Simulation summary

Q: What does DFT-r2SCAN give for Ag2Ga [P-62m]?
A: The bulk modulus is 97 GPa.

Q: What does DFT-r2SCAN give for NaIr4S8 [Cm]?
A: The mean Bader charge (Na) is 0.87 e, the mean Bader charge (Ir) is 0.61 e and the mean Bader charge (S) is -0.41 e.

Task: estimate the r2SCAN+U shifted to the HSE06 gap result for TiCrLaO<sub>6</sub> [P-31c].
Answer: refractive index at 589 nm (across c) 3.03 and refractive index at 589 nm (along c) 2.76

Q: What does r2SCAN+U+rVV10 give for MnLi<sub>3</sub>Na<sub>3</sub>Br<sub>8</sub> [R-3m]?
A: The field gradient's asymmetry (Mn) is 0.00, the quadrupole coupling size (Mn) is 3.33 MHz and the highest NQR line (Mn) is 0.998 MHz.